Simulation summary

formula & symmetry & functional & photovoltaic efficiency limit for an absorber thickness of 100 nm [%] \\
\hline
Sr3Cr2O7 & I4/mmm & an independent-particle absorption spectrum (r²SCAN+U) & 11.0 \\